DFT (PBEsol) predicts that the (111) facet of niobium (slab thickness = 8.5 Å) has a surface energy γ of 2.66 J/m^2. Experimentally, Nb (Im-3m) has a mean surface energy of 2.1 J/m² (high temperature, near melting point). DFT (PBEsol) gives the (100) surface of Co2GeSi (P21) (9.1 Å film) (remark: doubtful: it includes the strain energy of another functional's geometry) a surface energy γ of 1.79 J/m^2. DFT (PBEsol) gives the (11-20) facet of CdHgSTe (No. 156) (slab thickness = 6.6 Å) a surface energy γ of 0.18 J/m^2. r2SCAN meta-GGA predicts that the (10-10) surface of ZrN (P63/mmc) (11.0 Å film) (remark: doubtful: it includes the strain energy of another functional's geometry) has a surface energy γ of 2.21 J/m^2. r2SCAN meta-GGA predicts that the (010) surface of MoGe2 (Pnma) (5.2 Å film) (remark: doubtful: it includes the strain energy of another functional's geometry) has a surface energy γ of 1.81 J/m^2. SevenNet-l3i5 (machine-learned potential) predicts that the (010) facet of RuNbO<sub>4</sub> (No. 65) (slab thickness = 9.9 Å) has a surface energy γ of 0.81 J/m^2. PET-OMAD-S (machine-learned potential) predicts that the (010) facet of HfZrN<sub>2</sub> (No. 12) (slab thickness = 4.8 Å) has a surface energy γ of 2.93 J/m^2. DFT-LDA predicts that the (110) surface of AuCu2Sn3 (C2/m) (4.1 Å film) (remark: doubtful: it includes the strain energy of another functional's geometry) has a surface energy γ of 1.04 J/m^2. PET-OMAD-S (machine-learned potential) gives the (11-20) facet of ZrSiC<sub>2</sub> (No. 186) (slab thickness = 8.4 Å) a surface energy γ of 1.33 J/m^2. r2SCAN meta-GGA gives the (100) facet of Ga<sub>2</sub>NP (No. 31) (slab thickness = 7.0 Å) (remark: doubtful: it includes the strain energy of another functional's geometry) a surface energy γ of 0.59 J/m^2. EAM (force field) predicts that the (010) facet of Fe<sub>2</sub>Ni<sub>3</sub>Al<sub>5</sub> (No. 12) (slab thickness = 7.9 Å) has a surface energy γ of 1.16 J/m^2. DFT (PBE) gives the (010) surface of TaNbGa6 (C2/m) (9.6 Å film) a surface energy γ of 1.43 J/m^2. WC gives the (001) facet of altaite (lead telluride) (slab thickness = 19.3 Å) (remark: doubtful: it includes the strain energy of another functional's geometry) a surface energy γ of 0.24 J/m^2. LDA (VWN) predicts that the (100) facet of CoFe (No. 65) (slab thickness = 5.6 Å) (remark: doubtful: it includes the strain energy of another functional's geometry) has a surface energy γ of 3.16 J/m^2. PBE+D4 predicts that the (11-20) facet of Ga<sub>3</sub>AlAs<sub>3</sub>Sb (No. 156) (slab thickness = 4.1 Å) (remark: doubtful: it includes the strain energy of another functional's geometry) has a surface energy γ of 0.63 J/m^2. SevenNet-0 (machine-learned potential) predicts that the (101) facet of dinickel boride (No. 140) (slab thickness = 4.9 Å) has a surface energy γ of 2.02 J/m^2. DFT (PBE) gives the (010) facet of TiPtSiGe (No. 26) (slab thickness = 13.1 Å) a surface energy γ of 1.36 J/m^2. DFT (PBEsol) predicts that the (0001) surface of ilmenite NiTiO3 (R-3) (18.1 Å film) has a surface energy γ of 1.52 J/m^2. PBE+D3 predicts that the (0001) surface of alpha-Ga2O3 (R-3c) (9.0 Å film) (remark: doubtful: it includes the strain energy of another functional's geometry) has a surface energy γ of 1.35 J/m^2. DFT (PBE) gives the (110) facet of MgAgAs-type TiPtGe (slab thickness = 6.3 Å) (remark: doubtful: it includes the strain energy of another functional's geometry) a surface energy γ of 1.93 J/m^2. AM05 predicts that the (110) facet of quaternary Heusler VFeCoAl (slab thickness = 6.0 Å) (remark: doubtful: it includes the strain energy of another functional's geometry) has a surface energy γ of 2.79 J/m^2. DFT (PBE) predicts that the (11-20) facet of Pb<sub>4</sub>SnSe<sub>3</sub>Te<sub>2</sub> (No. 160) (slab thickness = 4.5 Å) has a surface energy γ of 0.16 J/m^2. PET-OMAD-S (machine-learned potential) predicts that the (001) facet of disilicon carbide (No. 227) (slab thickness = 8.1 Å) has a surface energy γ of 0.91 J/m^2. DFT (PBEsol) gives the (11-20) facet of copper chromium disulfide (No. 160) (slab thickness = 5.2 Å) a surface energy γ of 0.78 J/m^2.